Computed values

We ran derived from the RPA on formation and cohesion (on r2SCAN's orbitals) on Sc5Te4 in I4/m, No. 87 and found that its RPA formation energy of the compound per Te atom is -2.38 eV.